Calculated properties

A cadmium dopant on a mercury site (Cd_Hg) (site 1 of 2) in BeHg3S4 (I-42m) (on 1 of 24 sublattice sites) was studied in DFT-HSE06 (remark: doubtful: it includes the strain energy of another functional's geometry), where its substitutional energy equals -1.0 eV.
Within v2-sregTM, Ti4NbRu5 (P4/mmm) is found to have an average DOS within approximately ±0.2 eV of the Fermi level of 0.387 states/eV per atom.
Within DFT-r2SCAN, the (111) facet of Rb2NbCl6 (Fm-3m) (film thickness 23.0 Å) is found to have a ⟨dNN⟩ of 2.662 angstrom, a distance between the top and bottom atomic planes of the slab of 20.24 angstrom and a minimum nearest-neighbour distance of 2.410 angstrom.
Within DFT-PBEsol, FeCoPt4Ni4 (P4mm) is found to have an average DOS within approximately ±0.2 eV of the Fermi level of 1.230 states/eV per atom, a DOS spin polarization near EF of -48.59 %, a G_Hill of 105.4 GPa, a polycrystalline Young's modulus (Hill) of 276.8 GPa, an elastic stiffness coefficient c11 of 425.2 GPa and an elastic stiffness coefficient c12 of 137.0 GPa.
Within DFT (LDA), a neutral missing oxygen atom (V_O) (next to 2 Ni and 2 Zn) in NiZn2O4 (Imma) (28 atoms per supercell) is found to have an average DOS within approximately ±0.4 eV of the Fermi level of 0.433 states/eV per atom, a net magnetic moment of the simulation cell (spin only) of 0.002 Bohr magnetons and a maximum local spin moment of 0.001 Bohr magnetons.
A neutral missing zinc atom (V_Zn) (site 2 of 6) in Mg3Zn8Ga (Cm) (36 atoms per supercell) was studied in DFT-HSE06, where its average DOS within approximately ±0.4 eV of the Fermi level equals 0.255 states/eV per atom.
Zn substituting for Fe (site 2 of 2) in HFeO2 (P1) (1 in 16) was studied in r²SCAN+rVV10, where its maximum local spin moment equals 3.950 Bohr magnetons.
Within WC, the (110) facet of SrY4In5 (P4/mmm) (film thickness 8.0 Å) (remark: doubtful: it includes the strain energy of another functional's geometry) is found to have an E_surf of 1.0 J/m².
Within r²SCAN+D4, a bromine dopant on a tellurium site (Br_Te) (site 1 of 3) in ordered GaTe0.375Se0.625 (Pm) (on 1 of 6 sublattice sites) (remark: doubtful) is found to have a theoretical largest spacing between adjacent energy levels near the Fermi level of 0.610 eV.
Co7Pt (Fm-3m) was studied in RPA@PBEsol (remark: doubtful: it includes the strain energy of another functional's geometry), where its ΔEf equals 0.0 eV atom⁻¹.
LaCuO3 (Ama2) was studied in DFT-HSE06, where its theoretical largest spacing between adjacent energy levels near the Fermi level equals 2.448 eV and its theoretical electronic gap between occupied and empty levels equals 2.448 eV.
Within HSE12s, a sheet of Mg2SeI2 is found to have a conduction band minimum below the vacuum level of 3.4 eV.
The (100) facet of Fr2AsOF5 (I4mm) (film thickness 12.7 Å) was studied in DFT-PBEsol (remark: doubtful: the cell isn't fully relaxed), where its IP equals 5.9 eV.
Within GW (G₀W₀@r²SCAN), MgZrF6 (Fm-3m) is found to have a theoretical largest spacing between adjacent energy levels near the Fermi level of 11.94 eV and a theoretical electronic gap between occupied and empty levels of 11.94 eV.
A sheet of TaWS2Se2 (Cm) (3 layers) was studied in r²SCAN+SOC (remark: doubtful), where its work function Φ equals 5.9 eV.
Within DFT-PBEsol, Zr3RuZn2 (P4/mmm) is found to have an average DOS within approximately ±0.4 eV of the Fermi level of 0.545 states/eV per atom, a G_Hill of 50.29 GPa, a polycrystalline Young's modulus (Hill) of 134.6 GPa, an elastic stiffness coefficient c11 of 193.0 GPa, an elastic stiffness coefficient c12 of 122.3 GPa and an elastic stiffness coefficient c13 of 114.2 GPa.
P substituting for C (site 3 of 5) in TiSi4C5 (Cm) (6.67% P) was studied in DFT-PBEsol (remark: doubtful: the cell isn't fully relaxed), where its net magnetic moment of the simulation cell (spin only) equals 0.247 Bohr magnetons and its maximum local spin moment equals 0.035 Bohr magnetons.
A neutral missing nickel atom (V_Ni) in ScPtPdNi (Pmmm) (32 atoms per supercell) was studied in DFT-r2SCAN, where its average DOS within approximately ±0.4 eV of the Fermi level equals 0.602 states/eV per atom, its DOS spin polarization near EF equals -47.76 %, its net magnetic moment of the simulation cell (spin only) equals 3.734 Bohr magnetons and its maximum local spin moment equals 0.599 Bohr magnetons.
Within DFT-PBEsol, an antimony dopant on a tin site (Sb_Sn) (10-fold site) in Pd2AgSn4 (R-3m) (on 1 of 16 sublattice sites) is found to have a substitutional energy of 0.2 eV.
Within PET-MAD-S 1.6 (machine-learned potential), a phosphorus dopant on a boron site (P_B) (site 1 of 3) in YB4 (yttrium tetraboride) (P4/mbm) (on 1 of 32 sublattice sites) is found to have a substitutional energy of 3.6 eV.
Within DFT-r2SCAN, the (110) facet of Rb2PdF3Br (Amm2) (film thickness 5.4 Å) (remark: doubtful: the cells may differ in a second way, such as a distortion that only some of them made, so their differences needn't come from the stated change) is found to have a theoretical min. direct gap of 1.592 eV.
The (100) surface of AuCu3 (I4/mmm) (5.6 Å film) was studied in DFT-r2SCAN, where its ⟨dNN⟩ equals 2.583 angstrom, its distance between the top and bottom atomic planes of the slab equals 3.816 angstrom and its minimum nearest-neighbour distance equals 2.564 angstrom.
Within AM05, Mg3Pd2Au4Zn3 (Imm2) (remark: doubtful: it includes the strain energy of another functional's geometry) is found to have a mixing energy relative to MgPd2Zn and MgAu2Zn in the I4/mmm structure of 5.584 meV/atom.
Within M06-SX, Ag2TlInS4 (I-4) is found to have a hole conductivity effective mass (directional harmonic mean) of 0.330 m_0.